DFT results

Compound  System  Method  Remark  net Al loading per cycle at T = 200 °C [atoms/nm²]  net Cu loading per cycle at T = 200 °C [atoms/nm²]
thermal ALD of CuAl2 on Al-terminated θ-CuAl2(001) from [Cu(iPr-amd)]2, then Al(CH3CH(CH2)CH3)3  doses: 10 Pa for 2 s then 100 Pa for 10 s, with 5 s purges, iPr-amd: N,N'-diisopropylacetamidinate  a mean-field microkinetic model on rev-vdW-DF2 (worse than guessing on published processes)  this model missed its lab check; the precursor already loosens a ligand as it lands; the model has no sink for the precursor's carbon, so any that stays limits growth; saturation is unsure, as dense layers rebuild the surface; growth, with solid AlN favoured; the co-reactant alone keeps depositing its own metal  0.76  0.31